- Fd-3m NdPt2(110) on R3c ZnSnO3(11-20): r2SCAN+rVV10 with HSE06 band edges (remark: this method failed a lab check: a barrier's change between two metals on one substrate; 4f levels left out) electron barrier -0.10 eV, hole barrier 3.25 eV